Computed values

## cubic rhodium aluminide (RhAl) in Pm-3m, #221, Bi diffusing by the vacancy mechanism, Al sublattice, paired with V_Al, rich limits at the elemental references or the onset of spontaneous vacancy formation, other compounds not considered
DFT-r2SCAN results
remark: this method missed its lab check; an upper bound; diffusion in real samples may be far faster
Q with thermal equilibrium vacancies (Rh-rich limit): 1.43 eV
Q with thermal equilibrium vacancies (Al-rich limit): 3.22 eV

## hexagonal zirconium (Zr) in P63/mmc, #194, Be diffusing by the vacancy mechanism, substitutional on the Zr site, paired with V_Zr
RPBE on r²SCAN geometries results
remark: the same calculation in r2SCAN missed its lab check on differences between solutes
activation energy of diffusion with equilibrium vacancies: 2.95 eV
activation energy of diffusion at a fixed vacancy concentration: 0.89 eV

## trigonal niobium subnitride (Nb2N) in P-31m, #162, Pd diffusing by the vacancy mechanism, Nb sublattice, paired with V_Nb, rich limits at the elemental references or the onset of spontaneous vacancy formation, other compounds not considered
PBEsol on r²SCAN geometries results
remark: the same calculation in r2SCAN missed its lab check; diffusion in real samples may be far faster
Q with thermal equilibrium vacancies (Nb-rich limit): 6.02 eV
Q with thermal equilibrium vacancies (N-rich limit): 4.41 eV

## cubic purple gold (AuAl2) in Fm-3m, #225, La diffusing by the vacancy mechanism, Al sublattice, paired with V_Al, rich limits at the elemental references or the onset of spontaneous vacancy formation, other compounds not considered
PBEsol on r²SCAN geometries results
remark: the same calculation in r2SCAN missed its lab check; an upper bound; diffusion in real samples may be far faster
Q with thermal equilibrium vacancies (Au-rich limit): 0.70 eV
Q with thermal equilibrium vacancies (Al-rich limit): 1.38 eV

## cubic niobium(IV) carbide (NbC) in Fm-3m, #225, Sn diffusing by the vacancy mechanism, Nb sublattice, paired with V_Nb, rich limits at the elemental references or the onset of spontaneous vacancy formation, other compounds not considered
DFT-r2SCAN results
remark: this method missed its lab check; an upper bound; diffusion in real samples may be far faster
Q with thermal equilibrium vacancies (Nb-rich limit): 7.77 eV
Q with thermal equilibrium vacancies (C-rich limit): 7.71 eV

## HfC in Fm-3m, Ga migration by the vacancy mechanism, on C's site, paired with a vacancy of C, rich limits set by the pure elements or spontaneous vacancies, ignoring other compounds
PBEsol on r²SCAN geometries results
remark: the same calculation in r2SCAN missed its lab check; diffusion in real samples may be far faster
Q with thermal equilibrium vacancies (Hf-rich limit): 3.12 eV
Q with thermal equilibrium vacancies (C-rich limit): 4.34 eV

## trigonal Ni2Al3 in P-3m1, #164, Pd diffusing by the vacancy mechanism, Al sublattice, paired with V_Al, rich limits at the elemental references or the onset of spontaneous vacancy formation, other compounds not considered
PBEsol on r²SCAN geometries results
remark: the same calculation in r2SCAN missed its lab check; diffusion in real samples may be far faster
Q with thermal equilibrium vacancies (Ni-rich limit): 3.01 eV
Q with thermal equilibrium vacancies (Al-rich limit): 4.05 eV

## cubic ScAl in Pm-3m, #221, W diffusing by the vacancy mechanism, starting pair W_Sc–V_Sc, lowest pair with W at Al's site, elemental or spontaneous-vacancy rich limits, no competing compounds
DFT-r2SCAN results
remark: this method missed its lab check; diffusion in real samples may be far faster
Q with thermal equilibrium vacancies (Sc-rich limit): 2.54 eV
Q with thermal equilibrium vacancies (Al-rich limit): 1.56 eV

## orthorhombic iridium monosilicide (IrSi) in Pnma, #62, vanadium diffusing by the vacancy mechanism, at an Ir lattice site with a paired Ir vacancy, cell axes ordered b < a < c, rich limits bounded by the pure elements or by spontaneously forming vacancies, no competing compounds included
optB86b-vdW on r²SCAN geometries results
remark: the same calculation in r2SCAN missed its lab check; an upper bound; diffusion in real samples may be far faster
Q with thermal equilibrium vacancies (Ir-rich limit): 4.42 eV
Q with thermal equilibrium vacancies (Si-rich limit): 3.12 eV

## orthorhombic molybdenum mononitride (MoN) in Pnma, #62, Zr diffusing by the vacancy mechanism, replacing molybdenum, paired with a molybdenum vacancy, axes b < c < a, rich limits from the pure elements or spontaneous vacancy formation, competing compounds not considered
DFT-r2SCAN results
remark: this method missed its lab check; the perfect host can distort, which makes this less sure; a structure wasn't relaxed in its final electronic state; diffusion in real samples may be far faster
Q with thermal equilibrium vacancies (Mo-rich limit): 3.57 eV
Q with thermal equilibrium vacancies (N-rich limit): 2.54 eV

## NbN in P-6m2, Ir migration by the vacancy mechanism, on N's site, paired with a vacancy of N, rich limits set by the pure elements or spontaneous vacancies, ignoring other compounds
optB86b-vdW on r²SCAN geometries results
remark: the same calculation in r2SCAN missed its lab check; diffusion in real samples may be far faster
Q with thermal equilibrium vacancies (Nb-rich limit): 4.15 eV
Q with thermal equilibrium vacancies (N-rich limit): 6.82 eV

## Mo2C in Pbcn, Y migration by the vacancy mechanism, on Mo's site, paired with a vacancy of Mo, axes a < c < b, rich limits set by the pure elements or spontaneous vacancies, ignoring other compounds
RPBE on r²SCAN geometries results
remark: the same calculation in r2SCAN missed its lab check; diffusion in real samples may be far faster
Q with thermal equilibrium vacancies (Mo-rich limit): 4.83 eV
Q with thermal equilibrium vacancies (C-rich limit): 4.55 eV

## tetragonal Nb4N3 in I4/mmm, #139, La diffusing by the vacancy mechanism, Nb sublattice, paired with V_Nb, rich limits at the elemental references or the onset of spontaneous vacancy formation, other compounds not considered
DFT-r2SCAN results
remark: this method missed its lab check; diffusion in real samples may be far faster
Q with thermal equilibrium vacancies (Nb-rich limit): 4.86 eV
Q with thermal equilibrium vacancies (N-rich limit): 3.23 eV

## cubic molybdenum (Mo) in Im-3m, #229, Ir diffusing by the vacancy mechanism, substitutional on the Mo site, paired with V_Mo
PBEsol on r²SCAN geometries results
remark: the same calculation in r2SCAN missed its lab check on differences between solutes
activation energy of diffusion with equilibrium vacancies: 3.59 eV
activation energy of diffusion at a fixed vacancy concentration: 0.61 eV

## V2N in P-31m, Ca migration by the vacancy mechanism, on V's site, paired with a vacancy of V, rich limits set by the pure elements or spontaneous vacancies, ignoring other compounds
RPBE on r²SCAN geometries results
remark: the same calculation in r2SCAN missed its lab check; diffusion in real samples may be far faster
Q with thermal equilibrium vacancies (V-rich limit): 4.56 eV
Q with thermal equilibrium vacancies (N-rich limit): 3.29 eV

## hexagonal zirconium boride (ZrB2) in P6/mmm, #191, Cd diffusing by the vacancy mechanism, Zr sublattice, paired with V_Zr, rich limits at the elemental references or the onset of spontaneous vacancy formation, other compounds not considered
PBEsol on r²SCAN geometries results
remark: the same calculation in r2SCAN missed its lab check; may not be converged with the cell's size; diffusion in real samples may be far faster
Q with thermal equilibrium vacancies (Zr-rich limit): 10.90 eV
Q with thermal equilibrium vacancies (B-rich limit): 7.65 eV